Relaxed structures from a DFT study of a Si vacancy near the interface of nitrided SiO2 on the polar faces of 4H-SiC

They can include metastable forms and reference structures, such as a clean host or a free molecule. Learned potentials proposed many of the starting structures, and made any amorphous part.

A periodic cell (C83H3N13O62Si121, charge +2), relaxed in r2SCAN:
282
Lattice="11.0972 0 0 -0.4268 11.089 0 -0.4669 -0.38 26.8402" pbc="T T T"
C 7.976 0.616 0.554
C 2.043 2.047 0.707
C 6.186 6.451 0.709
C 3.081 7.323 0.697
C 10.111 2.835 0.806
C 1.206 4.921 0.804
N 8.004 8.578 0.773
N 5.01 1.378 0.937
N 5.327 9.567 0.868
N 7.054 3.548 0.978
N 4.159 4.279 0.969
N 9.117 5.688 0.992
N 2.506 10.32 0.979
N -0.421 10.838 1.143
Si -0.242 6.077 1.153
Si 7.058 9.909 1.219
Si 4.93 7.873 1.266
Si 1.707 0.381 1.418
Si 9.676 1.068 1.364
Si 6.679 1.854 1.358
Si 3.761 2.587 1.359
Si 0.753 3.252 1.419
Si 8.72 4.04 1.433
Si 5.804 4.715 1.442
Si 2.877 5.498 1.409
Si 7.976 7.013 1.364
Si 4.168 10.781 1.387
Si 1.91 8.754 1.481
C -0.286 9.673 1.804
C -0.093 6.338 3.087
C 10.184 9.315 3.087
C 9.697 1.126 3.24
C 5.001 7.77 3.185
C 7.142 10.009 3.174
C 1.639 0.419 3.299
C 6.729 1.843 3.253
C 3.735 2.602 3.261
C 0.755 3.328 3.28
C 8.834 4.061 3.293
C 5.864 4.825 3.297
C 2.88 5.565 3.272
C 7.994 7.043 3.251
C 2.049 8.534 3.312
C 4.17 10.746 3.277
Si 10.557 4.585 3.838
Si 9.736 7.545 3.77
Si 6.715 8.288 3.833
Si 8.83 10.496 3.821
Si 6.305 0.134 3.888
Si 3.338 0.896 3.931
Si 0.318 1.617 3.907
Si 8.417 2.345 3.907
Si 5.447 3.086 3.901
Si 2.463 3.833 3.903
Si 7.575 5.318 3.909
Si 4.586 6.064 3.889
Si 1.598 6.798 3.851
Si 3.765 9.018 3.897
Si 0.822 9.788 3.941
C 10.567 4.598 5.74
C 9.719 7.556 5.698
C 6.712 8.279 5.749
C 8.858 10.475 5.731
C 6.301 0.139 5.788
C 3.318 0.884 5.813
C 0.314 1.618 5.786
C 8.431 2.351 5.789
C 5.451 3.097 5.789
C 2.464 3.838 5.786
C 7.573 5.327 5.786
C 4.591 6.066 5.779
C 1.593 6.796 5.756
C 3.741 9.012 5.793
C 0.743 9.758 5.799
Si 1.603 0.395 6.417
Si 9.706 1.108 6.391
Si 6.726 1.861 6.42
Si 3.748 2.612 6.418
Si 0.748 3.355 6.387
Si 8.855 4.093 6.383
Si 5.868 4.83 6.412
Si 2.886 5.569 6.396
Si -0.113 6.319 6.37
Si 8.006 7.056 6.377
Si 5.018 7.781 6.415
Si 2.032 8.51 6.415
Si 10.13 9.258 6.393
Si 7.148 9.992 6.396
Si 4.169 10.734 6.429
C 1.599 0.374 8.288
C 9.702 1.104 8.268
C 6.719 1.868 8.306
C 3.747 2.616 8.294
C 0.745 3.35 8.272
C 8.847 4.097 8.261
C 5.864 4.83 8.3
C 2.889 5.573 8.279
C -0.123 6.321 8.257
C 8.005 7.053 8.282
C 5.011 7.781 8.305
C 2.02 8.516 8.312
C 10.132 9.261 8.289
C 7.143 9.996 8.292
C 4.157 10.734 8.319
Si -0.103 -0.105 8.934
Si 8.001 0.629 8.933
Si 5.013 1.373 8.947
Si 2.047 2.091 8.89
Si 10.108 2.841 8.859
Si 7.15 3.599 8.93
Si 4.16 4.338 8.947
Si 1.176 5.105 8.878
Si 9.286 5.811 8.92
Si 6.296 6.551 8.935
Si 0.306 8.024 8.944
Si 8.429 8.773 8.934
Si 5.439 9.496 8.948
Si 3.306 7.283 8.954
Si 2.447 10.239 8.958
C 2.053 2.077 10.75
C 10.094 2.842 10.71
C 1.172 5.118 10.743
C -0.101 -0.094 10.837
C 7.996 0.638 10.828
C 5 1.374 10.837
C 7.15 3.606 10.824
C 9.283 5.809 10.824
C 6.289 6.553 10.832
C 8.425 8.785 10.827
C 5.425 9.49 10.846
C 4.156 4.34 10.854
C 3.29 7.278 10.86
C 0.288 8.023 10.853
C 2.432 10.235 10.866
Si 0.735 3.349 11.156
Si 9.715 1.153 11.444
Si 8.873 4.075 11.444
Si 7.999 7.057 11.444
Si 1.595 0.403 11.513
Si 6.707 1.884 11.45
Si 3.71 2.614 11.473
Si 5.873 4.833 11.486
Si 2.849 5.552 11.499
Si -0.115 6.286 11.497
Si 4.994 7.76 11.502
Si 1.989 8.503 11.498
Si 10.125 9.288 11.486
Si 7.127 10.007 11.464
Si 4.147 10.735 11.474
C 0.743 3.333 12.88
C 9.734 1.176 13.338
C 6.693 1.89 13.314
C 8.007 7.063 13.304
C 7.119 10.013 13.346
C 3.697 2.618 13.374
C 8.911 4.054 13.359
C 5.914 4.836 13.395
C 2.832 5.509 13.434
C -0.119 6.256 13.448
C 4.977 7.726 13.42
C 1.974 8.486 13.379
C 10.12 9.316 13.392
C 4.145 10.715 13.358
C 1.599 0.419 13.495
Si 0.363 1.846 13.911
Si 8.412 2.366 13.942
Si 2.218 3.744 13.906
Si -0.367 4.391 13.919
Si 7.67 5.338 13.938
Si 3.687 8.988 13.948
Si 6.262 0.167 13.963
Si 3.339 0.895 14.02
Si 5.429 3.136 14.009
Si 9.68 7.589 13.977
Si 6.706 8.269 13.986
Si 8.809 10.561 13.961
Si 4.559 5.968 14.073
Si 1.57 6.737 14.111
Si 0.722 9.747 14.091
C 0.74 3.305 15.205
O 7.96 5.456 15.547
H 6.718 8.263 15.465
O 3.642 0.974 15.638
O 8.396 2.197 15.576
O 3.487 8.944 15.567
O 8.558 10.749 15.59
N 6.307 0.416 15.698
O 4.557 5.68 15.706
N 9.502 7.779 15.683
N 5.381 3.108 15.761
N 0.739 9.429 15.831
N 1.636 6.797 15.885
Si 7.928 0.762 16.217
Si 5.061 1.468 16.311
H 0.724 3.278 16.293
Si 2.138 8.44 16.323
Si 8.991 6.32 16.457
O 10.368 5.449 16.708
Si -0.626 8.784 16.717
Si 5.014 4.497 16.755
Si 0.612 6.259 17.217
O 6.129 5.168 17.728
O 0.031 7.696 17.739
O 7.906 0.878 17.793
O 3.91 3.926 17.837
O 8.228 6.757 17.779
O 2.595 8.418 17.846
O 9.741 9.698 17.829
O 4.905 1.516 17.921
Si 6.869 6.35 18.548
O 1.134 5.664 18.655
O 5.948 7.678 18.676
O 0.282 0.642 18.83
Si 3.99 2.586 18.766
O 2.51 1.984 18.981
Si 9.999 10.473 19.223
Si 7.609 0.387 19.3
O 6.021 10.338 19.337
Si 2.468 8.848 19.389
O 2.077 10.416 19.391
Si 1.718 0.732 19.583
Si 5.534 8.828 19.744
O 8.997 -0.233 19.805
O 7.404 5.828 19.975
O 3.948 8.763 20.019
O 10.09 6.237 20.11
Si 0.633 6.397 20.066
O 1.426 7.834 20.122
O 7.392 1.732 20.166
O 4.632 2.8 20.222
O -0.392 9.79 20.553
Si 8.779 5.523 20.777
O 8.897 3.894 20.888
O 6.247 8.415 21.13
O 1.402 0.845 21.184
Si 7.897 2.705 21.371
O 1.05 5.703 21.48
Si 5.108 2.597 21.748
Si 0.186 10.651 21.824
O 6.521 3.37 21.945
O 5.418 1.056 22.17
O 7.549 10.43 22.158
O 8.592 6.114 22.27
O 8.633 1.829 22.529
Si 6.59 9.183 22.491
O 3.927 3.092 22.726
O 10.501 0.02 22.769
O 1.227 9.869 22.797
Si 8.948 0.308 22.998
Si 1.236 5.792 23.074
O 5.262 9.753 23.214
Si 5.247 0.183 23.519
Si 7.729 6.615 23.52
O 2.364 6.886 23.461
O 7.341 8.166 23.459
O 1.752 4.344 23.551
O 6.374 5.729 23.684
O 3.684 0.195 23.856
Si 3.12 3.636 23.998
O -0.051 6.192 23.98
Si 2.004 10.329 24.145
O 8.617 -0.045 24.569
O 4.125 4.679 24.728
O 6.101 0.757 24.797
Si 5.234 5.839 24.8
O 4.547 7.306 24.807
Si 2.946 7.516 24.816
O 8.604 6.527 24.866
O 2.529 9.045 24.952
O 1.485 0.087 25.141
O 2.613 2.511 25.052
O -0.09 2.075 25.223
Si 10.042 5.942 25.219
O 8.201 2.279 25.379
O 9.87 4.342 25.423
Si 7.566 0.765 25.509
Si 1.409 1.613 25.662
Si 9.677 2.796 25.814
O 2.396 6.721 26.143
O 5.999 5.707 26.231
H 0.853 4.488 26.557
O -0.562 6.656 26.64

A periodic cell (C83H3N13O62Si121, charge +3, net moment 1 μB), relaxed in r2SCAN:
282
Lattice="11.0972 0 0 -0.4268 11.089 0 -0.4669 -0.38 26.8402" pbc="T T T"
C 7.915 0.732 0.556
C 1.964 2.004 0.711
C 10.098 2.97 0.7
C 3.307 7.293 0.692
C 1.217 5.059 0.779
C 6.427 6.596 0.756
N 4.968 1.396 0.912
N 7.093 3.663 0.943
O 0.542 7.83 0.911
N 5.416 9.601 0.865
N 4.199 4.298 0.965
N 9.334 5.932 0.952
N 2.385 10.205 0.96
N 8.59 9.015 1.111
N 10.339 10.806 1.104
Si 9.622 1.179 1.31
Si 6.638 1.958 1.335
Si 5.048 7.883 1.262
Si 7.079 10.11 1.306
Si 1.529 0.27 1.427
Si 3.728 2.596 1.357
Si 0.735 3.342 1.365
Si 8.785 4.207 1.375
Si 5.853 4.822 1.437
Si 2.948 5.519 1.394
Si -0.056 6.328 1.384
Si 8.149 7.161 1.45
Si 2.006 8.503 1.394
Si 4.11 10.774 1.356
C 9.738 9.652 1.695
C 10.095 9.306 3.098
C 9.643 1.201 3.204
C 6.681 1.908 3.227
C 3.686 2.625 3.248
C 0.718 3.375 3.244
C 8.822 4.15 3.25
C 4.983 7.808 3.184
C 7.092 10.081 3.208
C 4.114 10.769 3.241
C 1.552 0.416 3.273
C 5.842 4.87 3.294
C 2.863 5.594 3.267
C -0.112 6.347 3.257
C 7.974 7.101 3.287
C 1.991 8.53 3.26
Si 6.236 0.197 3.884
Si 3.269 0.91 3.896
Si 0.272 1.661 3.877
Si 8.374 2.427 3.876
Si 5.398 3.135 3.892
Si 2.428 3.865 3.892
Si 10.536 4.619 3.882
Si 7.543 5.368 3.91
Si 4.563 6.098 3.893
Si 1.585 6.817 3.911
Si 9.681 7.57 3.873
Si 6.677 8.334 3.866
Si 3.704 9.043 3.875
Si 0.717 9.783 3.867
Si 8.767 10.585 3.872
C 6.255 0.181 5.779
C 3.272 0.908 5.784
C 0.279 1.651 5.764
C 8.391 2.399 5.768
C 5.411 3.132 5.78
C 2.427 3.869 5.779
C 10.534 4.614 5.771
C 7.544 5.363 5.788
C 4.563 6.099 5.782
C 1.577 6.821 5.794
C 9.684 7.586 5.76
C 6.679 8.319 5.766
C 3.701 9.041 5.776
C 0.7 9.768 5.757
C 8.822 10.52 5.751
Si 1.56 0.41 6.389
Si 9.673 1.162 6.388
Si 6.687 1.904 6.412
Si 3.708 2.638 6.405
Si 0.718 3.38 6.395
Si 8.822 4.128 6.396
Si 5.837 4.861 6.414
Si 2.863 5.594 6.41
Si -0.138 6.341 6.398
Si 7.968 7.087 6.405
Si 4.979 7.816 6.418
Si 1.994 8.544 6.415
Si 10.104 9.293 6.409
Si 7.103 10.035 6.404
Si 4.124 10.766 6.417
C 1.566 0.398 8.271
C 9.673 1.14 8.265
C 6.691 1.899 8.302
C 3.718 2.639 8.286
C 0.721 3.373 8.28
C 8.816 4.125 8.271
C 5.836 4.856 8.305
C 2.866 5.594 8.29
C -0.147 6.343 8.277
C 7.971 7.079 8.3
C 4.98 7.809 8.309
C 1.991 8.545 8.314
C 10.103 9.293 8.298
C 7.112 10.029 8.296
C 4.125 10.761 8.31
Si -0.131 -0.074 8.933
Si 7.972 0.662 8.934
Si 4.985 1.399 8.941
Si 2.021 2.112 8.886
Si 10.081 2.872 8.865
Si 7.121 3.626 8.937
Si 1.154 5.129 8.89
Si 9.258 5.838 8.932
Si 6.263 6.577 8.945
Si 0.28 8.052 8.95
Si 8.399 8.802 8.939
Si 5.406 9.525 8.949
Si 4.135 4.359 8.951
Si 3.277 7.309 8.958
Si 2.417 10.267 8.954
C 10.073 2.867 10.715
C -0.124 -0.069 10.838
C 7.974 0.663 10.83
C 4.98 1.397 10.835
C 2.034 2.096 10.751
C 7.128 3.629 10.833
C 1.156 5.14 10.755
C 9.261 5.832 10.835
C 6.263 6.574 10.843
C 8.399 8.808 10.832
C 5.4 9.512 10.849
C 4.137 4.358 10.861
C 3.268 7.3 10.867
C 0.266 8.047 10.858
C 2.409 10.26 10.863
Si 0.714 3.373 11.16
Si 9.693 1.177 11.446
Si 1.572 0.425 11.515
Si 6.684 1.908 11.456
Si 3.69 2.633 11.48
Si 8.852 4.099 11.452
Si 5.85 4.854 11.498
Si 2.835 5.572 11.511
Si -0.135 6.309 11.502
Si 7.974 7.078 11.45
Si 4.97 7.781 11.513
Si 1.967 8.529 11.497
Si 10.099 9.309 11.485
Si 7.102 10.031 11.466
Si 4.123 10.76 11.473
C 0.735 3.347 12.883
C 9.717 1.193 13.34
C 6.677 1.908 13.322
C 7.986 7.078 13.313
C 7.1 10.033 13.348
C 3.683 2.634 13.387
C 8.899 4.073 13.37
C 5.898 4.851 13.413
C 4.96 7.744 13.438
C 1.958 8.512 13.377
C 10.096 9.328 13.392
C 4.127 10.739 13.359
C 1.581 0.436 13.499
C 2.829 5.525 13.457
C -0.131 6.275 13.455
Si 0.348 1.862 13.914
Si 8.398 2.383 13.947
Si 2.204 3.759 13.917
Si -0.377 4.406 13.926
Si 7.651 5.352 13.946
Si 3.672 9.014 13.946
Si 6.244 0.185 13.965
Si 3.322 0.911 14.031
Si 5.415 3.15 14.026
Si 9.658 7.602 13.979
Si 6.689 8.291 13.994
Si 8.792 10.577 13.957
Si 4.556 5.984 14.113
Si 1.565 6.765 14.098
Si 0.695 9.766 14.084
C 0.728 3.313 15.208
H 6.705 8.29 15.474
O 8.383 2.206 15.583
O 7.931 5.463 15.564
O 3.469 8.996 15.568
O 8.551 10.754 15.589
N 6.294 0.423 15.707
O 3.63 0.988 15.652
N 9.468 7.772 15.695
N 5.377 3.113 15.786
O 4.614 5.695 15.761
N 0.696 9.445 15.824
N 1.654 6.84 15.869
Si 7.919 0.765 16.208
Si 5.049 1.472 16.328
H 0.711 3.282 16.296
Si 2.113 8.496 16.305
Si 9.011 6.287 16.446
O 10.408 5.431 16.627
Si 10.448 8.771 16.714
Si 5.055 4.494 16.802
Si 0.626 6.268 17.152
O 0.01 7.669 17.731
O 7.92 0.863 17.788
O 6.199 5.087 17.828
O 2.526 8.544 17.837
O 9.708 9.665 17.84
O 4.902 1.512 17.947
O 3.945 3.934 17.894
O 8.363 6.595 17.87
O 1.171 5.636 18.566
Si 6.986 6.253 18.625
O 6.087 7.592 18.702
O 0.397 0.547 18.796
Si 4.024 2.591 18.819
O 2.551 1.99 19.101
Si 10.047 10.441 19.212
Si 7.66 0.345 19.282
O 6.111 10.257 19.327
Si 2.509 8.859 19.401
O 2.188 10.428 19.597
Si 1.76 0.717 19.661
Si 5.597 8.757 19.711
O 9.079 -0.175 19.814
O 4.013 8.667 19.935
Si 0.817 6.319 20.016
O 7.561 5.823 20.117
O 1.478 7.806 20.107
O 7.394 1.673 20.166
O 4.691 2.82 20.273
O 10.282 6.115 20.344
O -0.38 9.725 20.544
Si 8.936 5.358 20.816
O 9.023 3.746 20.869
O 6.232 8.34 21.137
O 1.3 0.836 21.231
O 1.517 5.533 21.26
Si 7.968 2.59 21.367
Si 5.213 2.564 21.773
Si 0.166 10.576 21.834
O 6.643 3.326 21.959
O 5.509 1.005 22.145
O 7.548 10.378 22.115
O 8.71 1.734 22.528
O 8.717 5.707 22.531
Si 6.575 9.156 22.457
O 10.484 -0.16 22.834
O 1.239 9.799 22.773
O 4.124 3.043 22.856
Si 1.522 5.68 22.855
Si 8.946 0.203 23.017
O 5.281 9.709 23.234
O 0.033 6.006 23.43
O 2.436 6.867 23.428
O 7.406 8.118 23.37
Si 5.242 0.15 23.491
O 1.943 4.29 23.515
Si 7.653 6.588 23.591
O 3.667 0.186 23.735
O 6.352 5.677 23.701
Si 9.77 5.467 23.994
Si 3.254 3.563 24.092
Si 2.023 10.297 24.101
O 8.521 -0.141 24.568
O 6.033 0.726 24.804
O 9.793 4.117 24.806
O 8.779 6.479 24.761
O 4.594 7.273 24.802
Si 2.997 7.499 24.801
O 4.208 4.615 24.887
Si 5.274 5.812 24.909
O 2.621 9.039 24.894
O 1.524 0.038 25.124
O 2.635 2.462 25.1
O -0.086 1.978 25.19
O 8.169 2.209 25.308
Si 7.5 0.728 25.501
Si 1.413 1.551 25.677
Si 9.658 2.729 25.668
O 2.438 6.736 26.128
O 6.212 5.879 26.217
H 0.777 4.714 26.522

A periodic cell (C83H3N13O62Si121, charge +3, net moment 1 μB), relaxed in r2SCAN:
282
Lattice="11.0972 0 0 -0.4268 11.089 0 -0.4669 -0.38 26.8402" pbc="T T T"
C 7.945 0.719 0.544
C 3.277 7.247 0.633
C 1.987 1.961 0.703
C 6.394 6.544 0.733
C 10.114 2.884 0.782
C 1.262 4.912 0.801
N 5.004 1.383 0.909
N 5.452 9.577 0.858
N 7.071 3.597 0.96
N 4.202 4.266 0.955
N 9.189 5.742 1
N 2.488 10.248 0.954
N 8.621 8.966 1.103
N 10.375 10.759 1.095
Si -0.172 6.084 1.18
Si 9.643 1.129 1.32
Si 6.663 1.915 1.345
Si 3.74 2.567 1.346
Si 5.082 7.863 1.266
Si 7.128 10.084 1.276
Si 1.548 0.263 1.418
Si 0.758 3.24 1.409
Si 8.737 4.082 1.42
Si 5.847 4.777 1.429
Si 2.943 5.457 1.396
Si 4.205 10.797 1.353
Si 8.117 7.07 1.45
Si 2.339 8.627 1.464
C 9.767 9.601 1.68
C -0.102 6.34 3.109
C 10.123 9.257 3.082
C 9.665 1.143 3.217
C 6.703 1.864 3.237
C 3.706 2.591 3.24
C 4.999 7.778 3.18
C 1.997 8.509 3.232
C 7.119 10.041 3.192
C 4.149 10.744 3.238
C 1.577 0.383 3.264
C 0.739 3.326 3.269
C 8.821 4.082 3.281
C 5.851 4.832 3.289
C 2.882 5.562 3.256
C 7.977 7.055 3.282
Si 10.545 4.581 3.845
Si 1.583 6.769 3.849
Si 9.694 7.529 3.832
Si 6.271 0.162 3.892
Si 3.293 0.882 3.895
Si 0.284 1.618 3.891
Si 8.393 2.368 3.901
Si 5.418 3.096 3.894
Si 2.446 3.827 3.895
Si 7.551 5.32 3.916
Si 4.58 6.061 3.892
Si 6.702 8.302 3.863
Si 3.759 9.029 3.886
Si 0.72 9.768 3.862
Si 8.784 10.54 3.874
C 10.55 4.594 5.74
C 1.58 6.792 5.743
C 9.7 7.547 5.727
C 0.714 9.737 5.742
C 8.837 10.479 5.75
C 6.273 0.144 5.78
C 3.287 0.877 5.779
C 0.294 1.614 5.769
C 8.408 2.356 5.781
C 5.427 3.098 5.778
C 2.446 3.838 5.773
C 7.553 5.328 5.787
C 4.575 6.068 5.773
C 6.693 8.286 5.758
C 3.71 9.01 5.768
Si 1.576 0.378 6.39
Si 9.688 1.122 6.396
Si 6.702 1.869 6.419
Si 3.723 2.608 6.406
Si 0.732 3.351 6.383
Si 8.836 4.096 6.387
Si 5.848 4.828 6.413
Si 2.871 5.567 6.394
Si -0.127 6.312 6.38
Si 7.984 7.053 6.394
Si 4.995 7.781 6.414
Si 1.999 8.509 6.4
Si 10.117 9.253 6.399
Si 7.118 9.999 6.408
Si 4.138 10.74 6.418
C 1.58 0.366 8.266
C 9.686 1.105 8.266
C 6.702 1.868 8.301
C 3.728 2.609 8.281
C 0.73 3.345 8.265
C 8.831 4.096 8.259
C 5.846 4.827 8.297
C 2.873 5.569 8.272
C -0.135 6.315 8.258
C 7.986 7.051 8.287
C 4.991 7.782 8.298
C 2.002 8.513 8.296
C 10.117 9.26 8.286
C 7.125 9.998 8.293
C 4.136 10.731 8.304
Si -0.119 -0.106 8.929
Si 7.983 0.633 8.933
Si 4.994 1.371 8.939
Si 2.029 2.084 8.878
Si 10.092 2.843 8.858
Si 7.133 3.599 8.929
Si 4.143 4.334 8.941
Si 1.162 5.101 8.877
Si 9.27 5.81 8.921
Si 6.276 6.55 8.935
Si 3.286 7.281 8.947
Si 0.291 8.022 8.942
Si 8.412 8.773 8.934
Si 5.418 9.497 8.945
Si 2.427 10.236 8.948
C 2.041 2.07 10.742
C 10.082 2.84 10.706
C 1.162 5.113 10.739
C -0.113 -0.096 10.832
C 7.983 0.637 10.826
C 4.987 1.371 10.829
C 7.137 3.604 10.821
C 4.144 4.335 10.849
C 9.271 5.806 10.823
C 6.275 6.551 10.83
C 0.276 8.02 10.849
C 8.412 8.784 10.825
C 5.41 9.489 10.841
C 3.277 7.275 10.853
C 2.418 10.232 10.857
Si 0.721 3.347 11.152
Si 9.703 1.15 11.442
Si 6.694 1.883 11.449
Si 8.861 4.073 11.442
Si 7.987 7.055 11.443
Si 1.582 0.399 11.511
Si 3.698 2.61 11.47
Si 5.861 4.831 11.485
Si 2.838 5.548 11.498
Si -0.126 6.283 11.495
Si 4.98 7.757 11.5
Si 1.976 8.499 11.495
Si 10.113 9.285 11.484
Si 7.114 10.006 11.463
Si 4.133 10.733 11.47
C 0.741 3.321 12.876
C 9.725 1.17 13.335
C 6.684 1.887 13.312
C 7.999 7.059 13.304
C 7.108 10.01 13.344
C 3.691 2.615 13.371
C 8.906 4.048 13.355
C 5.909 4.833 13.395
C 2.827 5.504 13.434
C -0.124 6.249 13.446
C 4.969 7.723 13.417
C 1.966 8.482 13.374
C 10.111 9.311 13.389
C 4.136 10.713 13.355
C 1.591 0.414 13.492
Si 0.353 1.841 13.912
Si 8.402 2.362 13.944
Si 2.207 3.741 13.909
Si -0.375 4.386 13.922
Si 7.664 5.335 13.942
Si 3.677 8.987 13.947
Si 6.251 0.166 13.967
Si 3.33 0.893 14.025
Si 5.42 3.135 14.015
Si 9.671 7.587 13.981
Si 6.696 8.267 13.988
Si 8.799 10.556 13.962
Si 4.552 5.967 14.08
Si 1.563 6.737 14.116
Si 0.712 9.743 14.094
C 0.729 3.301 15.203
O 7.966 5.447 15.548
H 6.708 8.26 15.467
O 3.637 0.976 15.64
O 8.39 2.192 15.576
O 3.481 8.948 15.564
O 8.55 10.743 15.589
N 6.299 0.417 15.701
O 4.563 5.682 15.711
N 9.5 7.771 15.686
N 5.376 3.11 15.766
N 0.732 9.426 15.829
N 1.64 6.798 15.886
Si 7.921 0.757 16.221
Si 5.054 1.47 16.319
H 0.71 3.275 16.291
Si 2.135 8.444 16.328
Si 8.998 6.307 16.461
O 10.38 5.442 16.706
Si -0.629 8.777 16.723
Si 5.019 4.502 16.767
Si 0.621 6.255 17.222
O 6.135 5.168 17.745
O 0.035 7.691 17.741
O 7.907 0.87 17.795
O 3.911 3.931 17.845
O 8.246 6.736 17.79
O 2.593 8.434 17.849
O 9.738 9.692 17.834
O 4.902 1.522 17.93
Si 6.888 6.343 18.568
O 1.157 5.663 18.655
O 5.98 7.678 18.694
O 0.305 0.626 18.832
Si 3.995 2.596 18.781
O 2.52 1.988 19.013
Si 10.011 10.466 19.227
Si 7.625 0.39 19.308
Si 2.485 8.849 19.397
O 6.04 10.337 19.359
O 2.101 10.417 19.425
Si 1.731 0.729 19.602
O 9.017 -0.22 19.815
Si 5.553 8.827 19.758
O 7.433 5.835 20
O 3.966 8.754 20.019
O 10.126 6.231 20.113
Si 0.666 6.388 20.073
O 1.45 7.827 20.131
O 7.413 1.742 20.166
O 4.642 2.83 20.235
O -0.386 9.774 20.558
Si 8.815 5.53 20.791
O 8.925 3.903 20.909
O 1.395 0.837 21.202
O 6.246 8.413 21.157
Si 7.927 2.708 21.372
O 1.087 5.691 21.492
Si 5.135 2.604 21.751
Si 0.194 10.629 21.829
O 6.552 3.364 21.959
O 5.432 1.049 22.139
O 7.561 10.427 22.172
O 8.671 6.141 22.285
O 8.672 1.824 22.522
Si 6.6 9.183 22.51
O 10.516 -0.022 22.799
O 3.983 3.085 22.776
O 1.248 9.845 22.795
Si 8.968 0.304 22.999
Si 1.321 5.807 23.075
O 5.285 9.769 23.251
O 2.464 6.905 23.415
Si 5.256 0.204 23.501
Si 7.809 6.635 23.538
O 7.353 8.168 23.482
O 1.847 4.381 23.601
O 6.493 5.694 23.714
O 3.693 0.215 23.841
O 0.066 6.235 24.022
Si 3.199 3.643 24.053
Si 2.035 10.321 24.127
O 8.612 -0.008 24.581
O 6.096 0.825 24.776
O 4.24 4.657 24.793
Si 5.352 5.826 24.83
O 4.653 7.296 24.779
Si 3.06 7.527 24.763
O 8.718 6.626 24.878
O 2.612 9.048 24.934
O 1.504 0.072 25.13
O 2.636 2.521 25.101
O -0.077 2.097 25.2
Si 10.136 6 25.238
O 8.216 2.345 25.353
O 9.921 4.4 25.44
Si 7.56 0.841 25.474
Si 1.412 1.6 25.648
Si 9.701 2.843 25.785
O 2.52 6.713 26.099
O 6.182 5.82 26.226
H 0.885 4.488 26.552
O -0.466 6.699 26.692
